Relaxed structures from a DFT study of O on C's site at the perfect 60° dislocation in C (Fd-3m)

They can include metastable forms and reference structures, such as a clean host or a free molecule. Learned potentials proposed many of the starting structures, and made any amorphous part.

The defect in the dipole's cell (C575O, charge -2), relaxed in r2SCAN:
576
Lattice="12.0139 -12.4428 -0.6618 14.2418 12.4428 0.4701 0 0 10.0687" pbc="T T T"
C 15.638 -0.207 -0.084
C 16.98 0.384 -0.103
C 12.982 -10.643 0.025
C 14.507 -10.138 0.043
C 10.176 -2.403 0.026
C 14.47 -2.333 0.005
C 11.549 -1.849 -0.015
C 15.873 -1.773 -0.005
O 18.678 -1.798 0.007
C 10.158 -10.091 0.062
C 10.257 -8.557 0.099
C 14.613 -8.59 0.074
C 16.125 -8.098 0.106
C 11.713 -8.047 0.081
C 11.747 -6.505 0.089
C 16.145 -6.525 0.11
C 8.886 -6.011 0.147
C 13.197 -5.984 0.079
C 17.623 -5.999 0.149
C 8.873 -4.51 0.13
C 13.162 -4.43 0.06
C 17.654 -4.397 0.145
C 10.268 -3.95 0.078
C 14.6 -3.897 0.056
C 7.423 -2.123 0.14
C 7.452 -6.495 0.221
C 19.124 -4.057 0.218
C 7.207 -0.684 0.196
C 6.02 -4.046 0.327
C 4.587 -4.474 0.395
C 6.044 -2.59 0.359
C 21.06 -1.598 0.38
C 25.51 -0.26 0.434
C 21.233 -0.134 0.387
C 22.723 0.342 0.445
C 3.335 -1.867 0.523
C 22.951 1.869 0.547
C 3.574 -0.316 0.632
C 0.766 0.255 0.638
C 5.084 0.116 0.695
C 20.217 2.575 0.706
C 20.242 4.033 0.739
C 21.675 4.462 0.671
C 19.041 0.666 0.845
C 5.441 1.657 0.754
C 18.809 6.484 0.844
C 7.203 2.147 0.904
C 18.834 2.109 0.917
C 7.141 3.771 0.884
C 8.648 4.348 0.932
C 17.385 4.502 0.932
C 8.623 5.951 0.918
C 17.375 6.003 0.918
C 10.332 1.779 1.043
C 11.758 2.336 1.044
C 16.068 2.411 1.032
C 11.653 3.893 1.003
C 15.984 3.951 0.984
C 13.093 4.427 1.001
C 13.063 5.98 0.987
C 10.112 6.494 0.958
C 14.516 6.502 0.976
C 14.554 8.045 0.987
C 10.13 8.084 0.968
C 11.656 8.578 0.998
C 16.014 8.554 0.969
C 11.776 10.13 1.033
C 16.119 10.096 1.009
C 13.295 10.636 1.046
C 9.233 -0.342 1.143
C 10.584 0.222 1.128
C 14.692 1.853 1.07
C 13.704 -1.819 1.244
C 18.066 -1.571 1.225
C 13.504 -0.257 1.174
C 17.801 -0.061 1.191
C 14.89 0.296 1.155
C 10.821 -10.625 1.298
C 12.305 -10.115 1.297
C 12.415 -8.568 1.329
C 13.9 -8.058 1.333
C 13.931 -6.5 1.34
C 10.999 -4.454 1.337
C 15.376 -4.405 1.332
C 12.414 -3.917 1.31
C 16.847 -3.851 1.346
C 12.305 -2.361 1.263
C 16.692 -2.266 1.286
C 9.446 -1.921 1.282
C 9.562 -8.035 1.378
C 9.594 -6.516 1.39
C 18.397 -6.52 1.441
C 11.026 -5.993 1.355
C 15.406 -5.984 1.352
C 8.168 -4.052 1.417
C 8.13 -2.586 1.358
C 6.733 -6.006 1.522
C 6.739 -4.53 1.533
C 19.869 -4.363 1.458
C 21.421 -3.816 1.546
C 21.568 -2.229 1.586
C 20.507 0.512 1.585
C 3.894 -3.943 1.692
C 3.964 -2.426 1.741
C 5.367 -2.014 1.703
C 23.138 -1.78 1.663
C 23.35 -0.226 1.69
C 24.857 0.27 1.71
C 22.282 2.411 1.84
C 7.132 -0.624 1.897
C 5.665 -0.499 1.935
C 1.426 -0.274 1.889
C 2.946 0.225 1.913
C 20.85 1.991 1.873
C 22.361 3.93 1.891
C 3.178 1.766 1.962
C 4.771 2.236 2.01
C 4.851 3.808 2.04
C 6.382 4.304 2.111
C 19.526 4.51 2.054
C 19.528 5.988 2.065
C 8.038 1.679 2.227
C 18.162 2.492 2.234
C 9.423 3.845 2.222
C 18.111 4.005 2.177
C 10.889 4.402 2.244
C 15.254 4.454 2.243
C 10.856 5.974 2.229
C 15.232 5.99 2.227
C 7.888 6.46 2.173
C 12.333 6.496 2.244
C 16.664 6.513 2.192
C 16.699 8.029 2.205
C 8.341 0.149 2.301
C 12.533 1.82 2.328
C 16.817 1.916 2.305
C 9.52 2.28 2.26
C 13.936 2.362 2.312
C 13.837 3.916 2.267
C 12.368 8.052 2.254
C 13.856 8.564 2.259
C 13.973 10.112 2.294
C 15.46 10.622 2.293
C 11.344 -0.288 2.421
C 12.73 0.259 2.405
C 17.084 0.385 2.434
C 12.983 -10.64 2.543
C 10.178 -2.405 2.548
C 14.488 -2.332 2.527
C 11.551 -1.851 2.508
C 15.913 -1.777 2.52
C 15.698 -0.215 2.451
C 10.148 -10.101 2.574
C 14.508 -10.134 2.561
C 10.251 -8.56 2.614
C 14.616 -8.582 2.592
C 16.134 -8.087 2.623
C 11.711 -8.049 2.597
C 11.746 -6.506 2.606
C 16.154 -6.502 2.627
C 13.197 -5.984 2.595
C 13.164 -4.429 2.576
C 17.621 -4.352 2.638
C 10.269 -3.953 2.601
C 14.605 -3.896 2.571
C 19.084 -2.153 2.592
C 7.386 -2.044 2.57
C 7.451 -6.5 2.741
C 8.886 -6.016 2.673
C 17.647 -5.974 2.665
C 8.874 -4.518 2.658
C 19.124 -3.783 2.666
C 6.023 -4.027 2.838
C 20.832 -1.671 2.819
C 4.589 -4.465 2.91
C 6.042 -2.553 2.861
C 21.089 -0.131 2.868
C 22.676 0.317 2.941
C 3.343 -1.868 3.048
C 25.516 -0.259 2.954
C 22.926 1.86 3.057
C 3.6 -0.322 3.166
C 5.185 0.117 3.233
C 0.765 0.256 3.158
C 20.22 2.542 3.236
C 21.673 4.455 3.191
C 5.475 1.658 3.277
C 20.239 4.016 3.261
C 7.198 2.14 3.424
C 7.144 3.767 3.407
C 17.385 4.51 3.439
C 8.624 5.938 3.44
C 17.375 6.009 3.426
C 18.811 6.49 3.359
C 18.873 2.034 3.524
C 16.071 2.409 3.546
C 11.651 3.891 3.521
C 15.985 3.952 3.496
C 8.651 4.341 3.46
C 13.093 4.426 3.519
C 13.063 5.98 3.505
C 10.112 6.492 3.476
C 14.516 6.502 3.495
C 14.555 8.045 3.507
C 10.131 8.082 3.477
C 11.659 8.577 3.517
C 16.015 8.554 3.489
C 16.123 10.096 3.532
C 10.538 0.22 3.634
C 10.322 1.775 3.559
C 14.695 1.851 3.583
C 11.755 2.331 3.562
C 11.796 10.132 3.559
C 13.305 10.635 3.573
C 9.144 -0.363 3.652
C 13.511 -0.258 3.683
C 14.898 0.288 3.666
C 10.813 -10.627 3.813
C 12.303 -10.116 3.813
C 12.413 -8.568 3.846
C 15.372 -4.407 3.85
C 12.417 -3.918 3.827
C 12.31 -2.362 3.779
C 16.736 -2.285 3.812
C 9.426 -1.907 3.791
C 13.712 -1.822 3.76
C 18.221 -1.684 3.817
C 17.913 -0.152 3.775
C 13.9 -8.057 3.85
C 9.565 -8.036 3.896
C 9.597 -6.521 3.908
C 13.931 -6.5 3.857
C 11.027 -5.994 3.873
C 15.407 -5.98 3.87
C 11.001 -4.455 3.854
C 8.148 -4.015 3.919
C 16.841 -3.855 3.867
C 8.094 -2.501 3.859
C 18.396 -6.501 3.953
C 6.733 -5.999 4.035
C 6.735 -4.521 4.045
C 19.879 -4.312 3.984
C 21.415 -3.818 4.063
C 21.505 -2.243 4.099
C 3.903 -3.94 4.211
C 5.411 -2.006 4.228
C 23.105 -1.773 4.15
C 23.327 -0.23 4.196
C 24.848 0.27 4.22
C 20.601 0.486 4.163
C 19.128 0.613 4.192
C 3.986 -2.42 4.263
C 1.424 -0.273 4.401
C 2.938 0.226 4.422
C 20.895 2.002 4.397
C 22.301 2.417 4.362
C 22.368 3.933 4.41
C 5.761 -0.533 4.514
C 3.177 1.768 4.473
C 4.774 2.242 4.523
C 4.853 3.816 4.555
C 6.384 4.311 4.626
C 19.522 4.52 4.566
C 19.528 5.995 4.578
C 18.127 2.576 4.736
C 9.42 3.838 4.741
C 18.092 4.044 4.68
C 10.854 5.974 4.747
C 15.234 5.99 4.744
C 7.87 6.493 4.663
C 16.668 6.509 4.71
C 16.704 8.029 4.724
C 8.037 1.655 4.756
C 12.534 1.819 4.843
C 16.806 1.918 4.807
C 9.519 2.27 4.781
C 13.939 2.36 4.827
C 13.839 3.915 4.784
C 10.888 4.399 4.762
C 15.257 4.453 4.759
C 12.332 6.495 4.763
C 12.366 8.051 4.773
C 13.856 8.564 4.778
C 13.976 10.112 4.814
C 15.459 10.622 4.812
C 11.343 -0.29 4.929
C 8.393 0.105 4.89
C 12.733 0.258 4.912
C 17.018 0.337 4.94
C 14.491 -2.338 5.041
C 11.55 -1.851 5.019
C 15.919 -1.783 5.036
C 15.663 -0.225 4.955
C 12.982 -10.641 5.06
C 10.149 -10.102 5.095
C 14.51 -10.134 5.077
C 10.251 -8.561 5.133
C 14.617 -8.582 5.109
C 16.135 -8.087 5.141
C 11.71 -8.05 5.115
C 11.745 -6.506 5.123
C 16.154 -6.501 5.145
C 13.197 -5.984 5.113
C 13.163 -4.43 5.093
C 10.268 -3.951 5.112
C 14.603 -3.898 5.089
C 10.176 -2.404 5.06
C 8.885 -6.011 5.181
C 17.646 -5.97 5.185
C 8.873 -4.51 5.164
C 17.616 -4.355 5.164
C 19.12 -3.777 5.215
C 19.056 -2.153 5.182
C 7.423 -2.123 5.175
C 7.207 -0.684 5.231
C 7.452 -6.494 5.255
C 4.587 -4.474 5.43
C 6.02 -4.046 5.361
C 6.044 -2.591 5.394
C 20.831 -1.666 5.356
C 21.179 -0.126 5.41
C 25.507 -0.259 5.469
C 22.694 0.308 5.475
C 3.337 -1.867 5.558
C 22.931 1.859 5.581
C 3.576 -0.315 5.667
C 5.085 0.117 5.73
C 0.767 0.256 5.673
C 20.217 2.578 5.741
C 21.675 4.463 5.706
C 5.442 1.658 5.789
C 20.241 4.035 5.773
C 19.048 0.673 5.897
C 7.203 2.147 5.939
C 7.141 3.773 5.918
C 18.809 6.483 5.879
C 18.834 2.113 5.954
C 11.653 3.892 6.037
C 15.986 3.949 6.014
C 8.645 4.35 5.967
C 13.094 4.427 6.035
C 17.386 4.502 5.966
C 8.614 5.967 5.95
C 13.063 5.98 6.021
C 17.375 6.003 5.952
C 10.108 6.499 5.992
C 14.516 6.502 6.011
C 14.555 8.044 6.023
C 10.125 8.084 6.002
C 11.649 8.579 6.033
C 16.015 8.554 6.004
C 16.123 10.096 6.044
C 10.333 1.775 6.077
C 14.695 1.85 6.101
C 11.758 2.334 6.078
C 16.073 2.406 6.062
C 11.762 10.132 6.068
C 13.294 10.637 6.083
C 9.233 -0.343 6.177
C 13.507 -0.26 6.205
C 17.849 -0.104 6.23
C 10.585 0.22 6.162
C 14.898 0.289 6.187
C 10.815 -10.627 6.331
C 12.304 -10.116 6.33
C 12.414 -3.918 6.344
C 12.306 -2.362 6.293
C 16.725 -2.276 6.339
C 9.445 -1.922 6.316
C 13.707 -1.822 6.274
C 12.413 -8.568 6.362
C 13.9 -8.056 6.367
C 9.56 -8.037 6.413
C 9.593 -6.517 6.424
C 13.93 -6.5 6.374
C 11.025 -5.994 6.389
C 15.406 -5.98 6.388
C 10.998 -4.454 6.371
C 15.37 -4.405 6.369
C 16.837 -3.851 6.391
C 8.13 -2.586 6.392
C 18.203 -1.658 6.372
C 18.394 -6.502 6.473
C 19.871 -4.308 6.526
C 8.167 -4.053 6.451
C 6.733 -6.006 6.556
C 6.739 -4.531 6.568
C 21.406 -3.819 6.595
C 21.483 -2.246 6.636
C 20.501 0.519 6.627
C 3.895 -3.943 6.726
C 5.368 -2.014 6.737
C 23.097 -1.773 6.674
C 23.332 -0.231 6.722
C 24.85 0.268 6.741
C 3.965 -2.426 6.775
C 7.132 -0.625 6.931
C 1.427 -0.274 6.922
C 2.947 0.226 6.946
C 20.85 1.993 6.909
C 22.279 2.409 6.875
C 22.36 3.93 6.925
C 5.665 -0.499 6.969
C 3.179 1.768 6.996
C 4.773 2.238 7.043
C 4.853 3.814 7.074
C 6.383 4.309 7.143
C 19.526 4.51 7.089
C 19.528 5.988 7.099
C 18.11 4.006 7.212
C 7.866 6.494 7.185
C 16.665 6.513 7.226
C 16.7 8.028 7.24
C 8.341 0.148 7.335
C 8.038 1.678 7.26
C 16.816 1.916 7.326
C 9.521 2.278 7.291
C 13.936 2.362 7.343
C 18.16 2.494 7.269
C 9.422 3.842 7.253
C 13.837 3.916 7.3
C 10.888 4.402 7.277
C 15.254 4.453 7.274
C 10.854 5.977 7.264
C 15.232 5.99 7.26
C 12.331 6.496 7.277
C 12.363 8.052 7.289
C 13.855 8.564 7.292
C 13.974 10.112 7.326
C 15.462 10.622 7.326
C 12.729 0.258 7.436
C 12.533 1.82 7.36
C 11.55 -1.851 7.54
C 15.896 -1.777 7.549
C 11.343 -0.289 7.453
C 15.692 -0.213 7.477
C 17.082 0.388 7.458
C 12.982 -10.641 7.576
C 10.147 -10.102 7.608
C 14.507 -10.134 7.594
C 10.251 -8.561 7.648
C 14.615 -8.583 7.625
C 11.71 -8.05 7.631
C 11.745 -6.506 7.64
C 13.196 -5.985 7.629
C 13.162 -4.43 7.611
C 10.269 -3.953 7.635
C 14.602 -3.896 7.607
C 10.177 -2.406 7.581
C 14.478 -2.332 7.552
C 7.386 -2.045 7.605
C 16.134 -8.087 7.658
C 16.152 -6.503 7.662
C 8.886 -6.017 7.707
C 17.642 -5.974 7.704
C 8.874 -4.518 7.692
C 17.612 -4.353 7.689
C 19.023 -2.137 7.749
C 7.451 -6.501 7.775
C 19.103 -3.775 7.762
C 4.59 -4.465 7.944
C 6.023 -4.027 7.873
C 6.043 -2.553 7.896
C 20.795 -1.662 7.902
C 21.08 -0.128 7.918
C 25.513 -0.259 7.984
C 22.671 0.316 7.979
C 3.343 -1.868 8.081
C 22.924 1.86 8.092
C 3.6 -0.322 8.2
C 0.764 0.255 8.188
C 21.673 4.454 8.226
C 5.186 0.117 8.266
C 5.475 1.658 8.311
C 20.219 2.538 8.276
C 20.238 4.014 8.296
C 7.143 3.768 8.437
C 18.811 6.49 8.394
C 7.198 2.14 8.455
C 15.984 3.953 8.527
C 8.648 4.341 8.477
C 17.384 4.511 8.473
C 8.62 5.942 8.463
C 13.062 5.98 8.538
C 17.374 6.009 8.46
C 10.108 6.495 8.51
C 14.516 6.502 8.528
C 14.554 8.045 8.539
C 10.122 8.086 8.529
C 11.651 8.578 8.549
C 16.015 8.554 8.522
C 10.322 1.775 8.591
C 14.69 1.855 8.613
C 18.87 2.031 8.56
C 11.754 2.331 8.594
C 16.066 2.414 8.574
C 11.65 3.891 8.554
C 13.092 4.426 8.552
C 11.78 10.131 8.58
C 16.123 10.096 8.565
C 13.299 10.635 8.593
C 9.144 -0.363 8.686
C 13.504 -0.255 8.713
C 10.538 0.22 8.667
C 14.888 0.295 8.695
C 10.816 -10.625 8.846
C 12.303 -10.116 8.846
C 12.305 -2.361 8.811
C 16.665 -2.271 8.836
C 9.426 -1.907 8.825
C 13.701 -1.82 8.79
C 17.841 -0.094 8.778
C 12.413 -8.569 8.879
C 13.899 -8.059 8.885
C 9.566 -8.036 8.931
C 9.597 -6.521 8.942
C 13.93 -6.501 8.891
C 11.027 -5.994 8.907
C 15.404 -5.986 8.907
C 11.001 -4.455 8.888
C 15.372 -4.408 8.89
C 12.415 -3.918 8.862
C 16.836 -3.853 8.913
C 8.095 -2.501 8.893
C 18.044 -1.599 8.861
C 18.393 -6.513 8.986
C 8.149 -4.015 8.953
C 6.733 -6 9.069
C 6.735 -4.521 9.08
C 19.865 -4.351 9.067
C 21.405 -3.813 9.122
C 3.902 -3.94 9.245
C 21.516 -2.225 9.18
C 23.116 -1.776 9.169
C 23.335 -0.226 9.231
C 20.603 0.475 9.214
C 19.117 0.598 9.24
C 3.985 -2.42 9.297
C 5.411 -2.006 9.263
C 24.851 0.27 9.251
C 1.422 -0.273 9.434
C 20.896 1.995 9.437
C 22.303 2.416 9.399
C 22.369 3.932 9.444
C 5.761 -0.533 9.548
C 2.936 0.225 9.455
C 3.176 1.767 9.507
C 4.772 2.24 9.556
C 4.85 3.81 9.589
C 19.522 4.519 9.6
C 19.529 5.994 9.612
C 18.091 4.044 9.714
C 6.382 4.307 9.658
C 7.881 6.469 9.679
C 16.667 6.509 9.744
C 8.037 1.656 9.789
C 16.792 1.935 9.841
C 9.518 2.272 9.811
C 18.124 2.578 9.769
C 9.42 3.842 9.771
C 13.838 3.916 9.818
C 10.888 4.4 9.794
C 15.256 4.453 9.793
C 10.854 5.974 9.781
C 15.234 5.99 9.778
C 12.331 6.495 9.794
C 16.703 8.029 9.758
C 12.365 8.052 9.806
C 13.854 8.564 9.809
C 13.971 10.112 9.843
C 15.456 10.622 9.842
C 8.393 0.105 9.924
C 12.73 0.261 9.945
C 12.533 1.821 9.877
C 13.937 2.363 9.861
C 11.342 -0.289 9.963
